Computed values

## bare Ru(0001), C atom (bonded to 2 H and C, and to 3 Ru of the surface) of intact adsorbed (2,4-dimethylpentadienyl)(ethylcyclopentadienyl)ruthenium, coverage 0.99 per nm²
RPBE ΔSCF on r2SCAN+rVV10 geometries results
remark: not checked against measurements; partly dissociated, with a bond stretched by over 18%
core-level C 1s binding-energy shift (relative to C bonded to 2 H, C and Ru in gaseous Ru(EtCp)(dmpd), after adding the adsorbate-free surface's work function): 0.68 eV

## bare (010) surface of NiSi (space group Pnma, b < a and b < c), Cl atom (bonded to Mo, and to Ni of the surface) of intact adsorbed MoO2Cl2, coverage 0.89 per nm²
r2SCAN+rVV10 results
remark: the thin slab distorts; the surface is metastable, as it has a lower form
d_Cl-Mo: 2.37 Å
r(Cl_ads–Ni_surf): 2.29 Å
vertical offset Δz from the highest non-H atom of the pre-adsorption surface: 2.6 Å

## the aqueous reaction H2O + H15FOSi10 (SMILES O[Si]1(F)[SiH]2[SiH2][SiH]3[SiH2][SiH]([SiH2]2)[SiH2][SiH]1[SiH2]3) → H17FO2Si10 (SMILES O[Si](O)(F)[SiH]1[SiH2][SiH]2[SiH2][SiH2][SiH2][SiH]([SiH2]2)[SiH2]1), undissociated molecules at 1 mol/L in pure water, no explicit solvent
LC-ωPBE-D3(BJ)/SMD//B3LYP-D4 results
remark: checked against only a few measurements
change in Gibbs energy on reaction at 25 °C: -62.8 kJ mol⁻¹

## indium gallium zinc oxide in P2/m, no. 10, Ga vacancy adjacent to Ga-site Si, Ga and Zn ordered in rows, charge -2
r2SCAN meta-GGA results
O Bader charge (one atom, 1.1 Å from the defect center): -1.50 e
O Bader charge (one atom, 2.3 Å from the defect center): -1.51 e
O Bader charge (one atom, 2.4 Å from the defect center): -1.49 e
O Bader charge (one atom, 2.6 Å from the defect center): -1.23 e
Zn Bader charge (one atom, 2.7 Å from the defect center): 1.35 e
O Bader charge (one atom, 2.7 Å from the defect center): -1.25 e

## 4H-SiC in P63mc, interstitial O next to interstitial O, 4H polytype, charge -1, spin 1/2, about C1 symmetry, nucleus: O with 1 C at 1.42 Å and 2 Si at 1.63 to 2.10 Å, part of the defect, 3.0 Å from the atom with the most spin
r2SCAN on HSE06 geometries results
remark: this charge is never the stable one; in a test radical the isotropic part was over 25% off the all-electron value
a_iso(¹⁷O): 1.51 MHz
anisotropic ¹⁷O hyperfine coupling constant b (A∥ = a + 2b): -0.46 MHz

## otherwise hydrogen-terminated Ge(110) surface, gain peak (mostly the Ge-H stretch of GeH bonded to three Ge) in the infrared difference spectrum (after less before, reacting groups only, field normal to the surface, 20 cm-1 line width) of the step AsH3(g) → AsH2* + H* (at two bonded surface atoms (bare Ge and bare Ge)), 1.4 nm² cell
r2SCAN+rVV10 results
remark: the product may have lower forms
harmonic wavenumber: 2044 1/cm

## EtCpH adsorbed on Si-terminated NiSi2(111), EtCpH: 1-ethylcyclopentadiene
optB88-vdW//rev-vdW-DF2 results
remark: the same calculation in rev-vdW-DF2 missed its lab check
adsorption energy, with more negative values meaning stronger binding: -1.51 eV
ΔE_form (ref. CH4(g) and H2(g)): 5.57 eV

## MeNH2 adsorbed on Si(111), with one H on each top Si atom, coverage 0.87 per nm², intact
r2SCAN+rVV10 results
surface distortion energy: 0.04 eV
adsorbate distortion energy: 0.00 eV
adsorbate-surface interaction energy E_int at the adsorbed geometry: -0.26 eV
E_ads,nl (nonlocal dispersion part of the adsorption energy): -0.15 eV

## nitrogen substituting for oxygen in amorphous indium zinc oxide with In:Zn = 1:3, at an O site originally bonded to In at 2.08 Å, In at 2.11 Å, Zn at 2.15 Å, In at 2.35 Å
r2SCAN meta-GGA results
remark: a learned potential made the glass; not checked against measurements, and a related check on crystals missed; one site in one model
trap level Et − Ev (+/-): 1.33 eV

## BH2N(CH3)2* → BHN(CH3)2* + H* on Mo(321)
rev-vdW-DF2 results
remark: not checked against measurements
reaction energy E_rxn, non-interacting separate adsorbates: -0.45 eV

## gaseous tin tetraiodide (SnI4), Sn atom (bonded to 4 I), isolated molecule
HSE06 ΔSCF on r2SCAN+rVV10 geometries results
remark: its calibration, in a metal, may not carry over
binding energy Eb of the tin 3d5/2 level with respect to the vacuum level on a scale anchored to one measured peak: 493.93 eV

## β-trisilicon tetranitride in P63/m, no. 176, Si-site Hf adjacent to Si-site C, charge -1, C1 but nearly Cs symmetry, local vibrational mode: the only one, mainly a stretch of N-C
PBEsol at r2SCAN's lattice results
harmonic wavenumber: 1279 1/cm